First-principles data

Formula  Functional  Remark  Rate per path of descending the step by exchange (25 °C) [s⁻¹]  Rate per path of descending the step by exchange (100 °C) [s⁻¹]  Rate per path of descending the step by exchange (250 °C) [s⁻¹]  Rate per path of descending the step by exchange (400 °C) [s⁻¹]
one adsorbed molybdenum atom at a step with a triangular microfacet (B type) on the (111) surface of copper  transition-state theory on PBEsol with r2SCAN+rVV10's prefactor  the same calculation in r2SCAN+rVV10 missed its lab check on barriers; the adatom is metastable, as it's lower once it enters or rearranges the surface; the prefactor is assumed, and may be tenfold off; only a scale, as the barrier is under 3 kT  8.6e+10  1.4e+11  2.3e+11  3.1e+11